Calculated properties

compound & space group & theory & theoretical polarization switching field [MV/cm] \\
\hline
monoclinic BiSrO$_3$ & P2$_1$/c & a symmetry test for polarity (on r2SCAN's structure) & 0 \\